r2SCAN + T-matrix and Boltzmann transport run on alpha-Al2O3 [R-3c], Au on Al's site, charge -2, Au relaxed off the site, no free-carrier scattering, averaged over directions (remark: this method missed its lab check on dopants that give free carriers; the defect's scattering is probably a little low) finished: defect concentration giving ΔκL/κL,0 = −10% at 300 K = 1.1e+19 cm^-3, defect concentration giving ΔκL/κL,0 = −50% at 300 K = 1.8e+20 cm^-3
GGA-PBEsol run on H-terminated Ge(100)-(2×1) (one H per dimer atom), band of the Ge-H stretch of GeH bonded to three Ge (2 modes per cell) at the reacting site after the step Ge-H* + MoO2Cl2 → Ge-MoO2Cl* + HCl, 1.3 nm² surface cell (remark: not checked against measurements; the product may have lower forms; rough, from few k-points) finished: infrared band strength per cell, summed over the two in-plane axes = 95 km/mol